A silicon dopant on a boron site (Si_B) in RbBC4N4 in I41/a (site fraction 1/4) was studied in HSE06 hybrid DFT (remark: doubtful: it includes the strain energy of another functional's geometry), where its substitution energy equals 2.90 eV. the (010) SrSnS2 surface in P21/m (t_film = 4.1 Å) was studied in PBEsol+D3(BJ), where its electron affinity equals 2.36 eV. A neutral Pd vacancy in MoPd12 in Im-3 (26-atom cell) was studied in HSE06 hybrid DFT, where its density of states within about 0.4 eV of the Fermi level equals 0.701 states/eV per atom. Within PET-OMAD-S (machine-learned potential), Ga2SiSe in I-42d is found to have a volume of 22.9 Å³/atom. Within DFT (PBEsol), the (001) Y2HfO5 surface in Cmcm (t_film = 16.1 Å) is found to have a surface energy of 1.39 J/m2. Within HISS, Sc4RhPd2Ag in R-3m is found to have a computed band gap of 0.00 eV. A rhodium dopant on a tungsten site (Rh_W) in tetragonal WO3 in P4/ncc (site fraction 1/8) was studied in HSE06 hybrid DFT, where its computed widest gap near the Fermi level equals 0.214 eV, its computed gap between filled and empty levels equals 0.190 eV, its net spin moment of the cell equals 3 μB and its largest spin moment on one atom equals 1.058 μB. Measurements on undoped WO3 (phase not stated) find a band gap of 2.8 eV (orthorhombic). Within DFT (PBEsol), the (100) surface of Ni2Si in P4/nmm (11.9 Å film) is found to have a work function of 4.79 eV. As measured, Ni2Si (Pnma) has a work function of 4.94 eV. Within r²SCAN-L, SrPbAl2O6 in Fm-3m is found to have a volume of 10.9 Å³/atom. the (11-20) TlAsTe2 surface in R3m (t_film = 8.3 Å) was studied in r2SCAN meta-GGA, where its ionization energy equals 4.82 eV. Mg3Cd4S6Se in Cm was studied in r²SCAN+D3(BJ), where its computed widest gap near the Fermi level equals 2.085 eV and its computed gap between filled and empty levels equals 2.085 eV. Within r²SCAN+D3(BJ), a 2D form of SbGaSe2Te in Pm (2-layer-thick film) is found to have a cleavage energy of 0.32 J/m2.